Q: What does DD-r2SCANH give for layered hexagonal MgMoN2 (+1.6% uniaxial strain along [11-20])?
A: The computed bandgap energy is 1.13 eV.

Task: estimate the HISS result for tetragonal Ni2B [I4/mcm, No. 140] (+2.4% uniaxial strain along [001]).
Answer: computed bandgap energy 0.00 eV
As measured, unstrained Ni2B (I4/mcm) has a band gap of 0 eV (metallic, no gap).